{"formula": "monoclinic FeOs2RuAl8", "sg": "Pm", "xc": "HISS", "remark": "doubtful: it includes the strain energy of another functional's geometry", "formation energy referenced to the Pmc21 phases of OsRuAl4 and FeOsAl4 [meV atom⁻¹]": -18.14}